First-principles data

| compound | symmetry | case | functional | remark | result |
|---|---|---|---|---|---|
| CdIn<sub>2</sub>Se<sub>4</sub> | Aem2 | - | GGA-PBEsol | - | lattice parameter along the a axis 8.276 Å; b-axis lattice constant 8.255 Å; cell length c 11.56 Å |
| Ta<sub>3</sub>V<sub>3</sub>B<sub>4</sub> | P2/m | neutral missing tantalum atom (12-fold site), 30-atom supercell, referenced to the pure elements | r²SCAN | - | energy of formation 3.6 eV |
| InGa<sub>2</sub>As<sub>3</sub> | Cmc2<sub>1</sub> | (010)-oriented surface, 10.6-Å-thick slab | GGA-PBEsol | - | calculated electronic band gap 0.8 eV |
| Rh<sub>2</sub>Al<sub>5</sub> | P6<sub>3</sub>/mmc | neutral missing aluminum atom (next to 8 Al and 4 Rh), calculated in a cell of 28 atoms | revPBE | - | density of states within about 0.4 eV of the Fermi energy 0.309 states/eV per atom |
| WMo<sub>2</sub>S<sub>3</sub>Se<sub>3</sub> | Cm | free-standing 2D crystal, 1 layer thick | PBE+D3(BJ) | - | directionally averaged hole effective mass (harmonic mean) 0.578 m_e |
| In2AlPAs2 | P3m1 | (11-20) surface, 4.2 Å film | revPBE | - | valence band maximum below the vacuum level 5.3 eV |
| zinc-blende SnC | F-43m | (110) surface, 3.6 Å film, hydrogen-capped | HSE06@PBE | - | electron affinity 1.8 eV |
| BiSc<sub>3</sub>Se<sub>2</sub>TeS<sub>3</sub> | - | free-standing 2D crystal | PBE+SOC | doubtful: it includes the strain energy of another functional's geometry | formation energy -1.3 eV atom⁻¹ |
| hexagonal Laves phase ZrAl<sub>2</sub> | - | (10-10)-oriented surface, 9.2-Å-thick slab | GGA-PBE | - | WF 3.8 eV |
| Fe<sub>3</sub>Co<sub>2</sub> | - | (0001)-oriented film, t<sub>film</sub> ≈ 8 Å, surface ∥ parent {111}_cubic | GGA-PBE | - | WF 4.3 eV |
| Ge<sub>5</sub>Si<sub>3</sub> | P3m1 | neutral missing germanium atom (site 3 of 5), germanium-rich, 32 atoms/cell | MS2 | doubtful: it includes the strain energy of another functional's geometry | energy of formation 2.8 eV |
| CaPt<sub>3</sub>O<sub>4</sub> | Pm-3n | neutral platinum-on-calcium antisite defect, calculated in a cell of 32 atoms | GGA-PBE | - | mean outward NN displacement Δr around the defect 0.069 Å; maximum change in position of a host atom 0.408 Å |
| Heusler Ni2MnSn | Fm-3m | (110) surface, 6.3 Å film | r²SCAN | - | density of states within about 0.2 eV of the Fermi energy 0.463 states/eV per atom; spin polarization near the Fermi level -22.26 %; maximum local spin moment 4.043 μ_B |
| MnFeP2Te6 | R3 | sheet, 2 layers | rVV10 | - | cleavage energy E<sub>cl</sub> 0.5 J/m2 |
| gamma′-TiCo<sub>3</sub> | - | (111)-oriented surface, 4.1-Å-thick slab | PET-OMat-S (machine-learned potential) | - | surface energy per unit area 2.2 J/m2 |
| NiCu<sub>5</sub> | Cmmm | (010)-oriented surface, 21.2-Å-thick slab | GGA-PBEsol | - | density of states within about 0.2 eV of the Fermi energy 0.404 states/eV per atom |